low-density a-InGaZnO4 (ρ = 5.53 g/cm³), O atom (bonded to 1 In and 2 Ga; 2.77 Å from the defect) at an O vacancy holding one H (charge -1; as H on metal; the missing O was bonded to 1 Ga and 2 Zn; nearest metals Ga at 1.8 Å, Zn at 2.1 Å, Zn at 2.6 Å, In at 2.9 Å and Ga at 3.1 Å) | r²SCAN (remark: such values missed their lab check; a learned potential made the glass; the structure isn't a minimum in HSE06; it may ionize in a larger cell; metals trap two of the electrons, and in HSE06 such forms are almost never as stable as charge +1; includes a lasting rearrangement of the glass) | quadrupole coupling C_Q of ¹⁷O: 4.89 MHz | field-gradient asymmetry η: 0.47
amorphous Ga-Zn oxide (Ga:Zn = 1:1), O atom (bonded to 1 Ga and 3 Zn; 3.44 Å from the defect) at interstitial H (charge -1; as a hydroxyl; nearest metals Ga at 2.2 Å, Ga at 2.4 Å, Zn at 2.4 Å, Zn at 2.6 Å and Zn at 2.7 Å) | LAK on r²SCAN geometries (remark: such values missed their lab check; a learned potential made the glass; metals trap two of the electrons, and in HSE06 such forms are almost never as stable as charge +1; includes a lasting rearrangement of the glass; the sign means little, as η is near 1) | quadrupole coupling C_Q of ¹⁷O: 2.16 MHz
amorphous oxide with a metal composition of In:Ga:Zn = 3:1:1, O atom (bonded to 1 Ga and 2 Zn at 1.79 to 1.94 Å) (the lower in coupling of 2 such), defect-free, quenched sample 4 | r²SCAN (remark: such values missed their lab check; a learned potential made the glass) | quadrupole coupling C_Q of ¹⁷O: 4.50 MHz | field-gradient asymmetry η: 0.79
amorphous oxide with a metal composition of In:Ga:Zn = 1:1:2, O atom (bonded to 1 Ga and 2 Zn; to 1 In, 1 Ga and 2 Zn without the defect; 2.38 Å from the defect) at an O vacancy holding two H (charge +2; as one H on metal and a hydroxyl; the missing O was bonded to 1 In, 1 Ga and 2 Zn; nearest metals In at 2.0 Å, Zn at 2.2 Å, Zn at 2.4 Å, Ga at 2.6 Å and Zn at 3.5 Å) | LAK on r²SCAN geometries (remark: such values missed their lab check; a learned potential made the glass; includes a lasting rearrangement of the glass) | quadrupole coupling C_Q of ¹⁷O: 4.92 MHz
amorphous In-Zn oxide (In:Zn = 1:3), O atom (bonded to 2 In and 2 Zn; 2.80 Å from the defect) at an O vacancy (charge +2; the missing O was bonded to 4 Zn; nearest metals Zn at 2.4 Å, Zn at 2.5 Å, Zn at 2.6 Å, Zn at 2.6 Å and Zn at 3.3 Å) | LAK on r²SCAN geometries (remark: such values missed their lab check; a learned potential made the glass; includes a lasting rearrangement of the glass) | quadrupole coupling C_Q of ¹⁷O: -2.05 MHz
amorphous oxide with a metal composition of In:Ga:Zn = 4:2:3, O atom (bonded to 1 In and 2 Zn; 3.61 Å from the defect) at interstitial H (charge +1; as a hydroxyl; nearest metals Ga at 2.4 Å, Zn at 2.5 Å, In at 2.5 Å, Zn at 2.7 Å and In at 2.7 Å) | LAK on r²SCAN geometries (remark: such values missed their lab check; a learned potential made the glass) | quadrupole coupling C_Q of ¹⁷O: 3.92 MHz
amorphous oxide with a metal composition of In:Ga:Zn = 1:3:6, O atom (bonded to 4 Zn; 3.40 Å from the defect) at an O vacancy (charge +2; the missing O was bonded to 1 Ga and 2 Zn; nearest metals Zn at 1.9 Å, Ga at 2.4 Å, Zn at 2.5 Å, Ga at 2.8 Å and Zn at 3.6 Å) | HSE06 on r²SCAN geometries (remark: such values missed their lab check; a learned potential made the glass) | quadrupole coupling C_Q of ¹⁷O: -2.76 MHz
amorphous In-Zn-O with In:Zn = 5:1, O atom (bonded to 1 In and 2 Zn; 3.73 Å from the defect) at an O vacancy (charge 0; the missing O was bonded to 1 In and 2 Zn; nearest metals In at 1.7 Å, Zn at 1.7 Å, Zn at 2.6 Å, In at 3.5 Å and In at 3.6 Å) | HSE06 on r²SCAN geometries (remark: such values missed their lab check; a learned potential made the glass) | quadrupole coupling C_Q of ¹⁷O: 4.98 MHz
amorphous In-Ga oxide (In:Ga = 1:1), O atom (bonded to 3 Ga at 1.88 to 1.98 Å), defect-free, quenched sample 2 | LAK on r²SCAN geometries (remark: such values missed their lab check; a learned potential made the glass) | quadrupole coupling C_Q of ¹⁷O: 5.20 MHz
amorphous In-Ga-O with In:Ga = 1:2, O atom (bonded to 1 In and 2 Ga at 1.83 to 2.09 Å), defect-free, quenched sample 1 | r²SCAN (remark: such values missed their lab check; a learned potential made the glass) | quadrupole coupling C_Q of ¹⁷O: 5.49 MHz | field-gradient asymmetry η: 0.10
amorphous In-Zn oxide (In:Zn = 1:1), O atom (bonded to 2 In and 2 Zn; 2.72 Å from the defect) at an O vacancy holding two H (charge +2; as one H on metal and a hydroxyl; the missing O was bonded to 2 In and 1 Zn; nearest metals Zn at 1.9 Å, In at 2.0 Å, In at 2.3 Å, In at 3.2 Å and In at 3.4 Å) | LAK on r²SCAN geometries (remark: such values missed their lab check; a learned potential made the glass; the sign means little, as η is near 1) | quadrupole coupling C_Q of ¹⁷O: -0.84 MHz
amorphous In-Ga-O with In:Ga = 3:1, O atom (bonded to 3 In and 1 Ga; 3.20 Å from the defect) at an O vacancy (charge 0; the missing O was bonded to 3 In and 1 Ga; nearest metals Ga at 1.5 Å, In at 1.8 Å, In at 2.4 Å, In at 3.3 Å and Ga at 3.3 Å) | r²SCAN (remark: such values missed their lab check; a learned potential made the glass) | quadrupole coupling C_Q of ¹⁷O: 2.79 MHz | field-gradient asymmetry η: 0.74
amorphous oxide with a metal composition of In:Ga:Zn = 1:1:4, O atom (bonded to 1 Ga and 3 Zn; 2.97 Å from the defect) at an O vacancy holding two H (charge +2; as one H on metal and a hydroxyl; the missing O was bonded to 4 Zn; nearest metals Zn at 2.0 Å, Zn at 2.3 Å, Zn at 2.3 Å, Zn at 2.3 Å and Zn at 3.5 Å) | HSE06 on r²SCAN geometries (remark: such values missed their lab check; a learned potential made the glass; the sign means little, as η is near 1) | quadrupole coupling C_Q of ¹⁷O: 2.51 MHz
amorphous oxide with a metal composition of In:Ga:Zn = 2:1:2, O atom (bonded to 2 In and 2 Zn; 3.44 Å from the defect) at interstitial H (charge +1; as a hydroxyl; nearest metals Ga at 2.3 Å, Zn at 2.5 Å, In at 2.5 Å, Ga at 2.6 Å and Zn at 2.9 Å) | LAK on r²SCAN geometries (remark: such values missed their lab check; a learned potential made the glass) | quadrupole coupling C_Q of ¹⁷O: 2.31 MHz
amorphous oxide with a metal composition of In:Ga:Zn = 2:1:1, O atom (bonded to 2 In and 1 Ga; 3.40 Å from the defect) at an O vacancy (charge 0; the missing O was bonded to 2 In, 1 Ga and 1 Zn; nearest metals Zn at 1.4 Å, In at 2.3 Å, In at 2.4 Å, Ga at 2.4 Å and Zn at 3.5 Å) | r²SCAN (remark: such values missed their lab check; a learned potential made the glass; it may ionize in a larger cell) | quadrupole coupling C_Q of ¹⁷O: 3.50 MHz | field-gradient asymmetry η: 0.21
amorphous In-Ga-Zn oxide (In:Ga:Zn = 5:1:6), O atom (bonded to 2 In and 2 Zn at 1.97 to 2.24 Å), defect-free, quenched sample 3 | LAK on r²SCAN geometries (remark: such values missed their lab check; a learned potential made the glass; the sign means little, as η is near 1) | quadrupole coupling C_Q of ¹⁷O: 1.97 MHz
a-In2O3, O atom (bonded to 3 In; 2.99 Å from the defect) at interstitial H (charge -1; as a hydroxyl; nearest metals In at 2.6 Å, In at 2.7 Å, In at 2.7 Å, In at 3.2 Å and In at 3.2 Å) | HSE06 on r²SCAN geometries (remark: such values missed their lab check; a learned potential made the glass; it may ionize in a larger cell; metals trap two of the electrons, and in HSE06 such forms are almost never as stable as charge +1; includes a lasting rearrangement of the glass) | quadrupole coupling C_Q of ¹⁷O: 3.71 MHz
amorphous oxide with a metal composition of In:Ga:Zn = 2:2:1, O atom (bonded to 1 In and 2 Ga at 1.86 to 2.09 Å), defect-free, quenched sample 3 | r²SCAN (remark: such values missed their lab check; a learned potential made the glass) | quadrupole coupling C_Q of ¹⁷O: 2.91 MHz | field-gradient asymmetry η: 0.63
amorphous Ga-Zn oxide (Ga:Zn = 2:1), O atom (neighbours Ga at 1.85 Å (which has 4 O), Ga at 1.90 Å (3 O), Ga at 1.90 Å (4 O); 2.47 Å from the defect) at an O vacancy holding one H (charge +1; as H on metal; the missing O was bonded to 3 Ga; nearest metals Ga at 1.8 Å, Ga at 2.0 Å, Ga at 2.3 Å, Ga at 3.3 Å and Zn at 3.4 Å) | HSE06 on r²SCAN geometries (remark: such values missed their lab check; a learned potential made the glass) | quadrupole coupling C_Q of ¹⁷O: 6.02 MHz | field-gradient asymmetry η: 0.13
amorphous In-Ga-Zn oxide (In:Ga:Zn = 1:3:2), O atom (bonded to 1 Ga and 2 Zn; 3.28 Å from the defect) at an O vacancy holding one H (charge +1; as H on metal; the missing O was bonded to 1 In, 1 Ga and 1 Zn; nearest metals Zn at 1.7 Å, Ga at 2.0 Å, In at 2.6 Å, Ga at 3.1 Å and Ga at 3.2 Å) | r²SCAN (remark: such values missed their lab check; a learned potential made the glass) | quadrupole coupling C_Q of ¹⁷O: -3.49 MHz | field-gradient asymmetry η: 0.85
amorphous oxide with a metal composition of In:Ga:Zn = 3:1:2, O atom (bonded to 1 In, 1 Ga and 2 Zn; to 2 In and 2 Zn without the defect; 3.64 Å from the defect) at an O vacancy holding two H (charge 0; as two H on metals; the missing O was bonded to 2 In and 1 Ga; nearest metals In at 1.8 Å, Ga at 2.1 Å, In at 2.4 Å, Ga at 3.1 Å and Zn at 3.4 Å) | r²SCAN (remark: such values missed their lab check; a learned potential made the glass; includes a lasting rearrangement of the glass) | quadrupole coupling C_Q of ¹⁷O: 2.96 MHz | field-gradient asymmetry η: 0.65
amorphous oxide with a metal composition of In:Ga:Zn = 1:2:1, O atom (bonded to 1 In, 1 Ga and 1 Zn at 1.79 to 2.11 Å), defect-free, quenched sample 1 | r²SCAN with semicore states (remark: such values missed their lab check; a learned potential made the glass) | quadrupole coupling C_Q of ¹⁷O: 6.06 MHz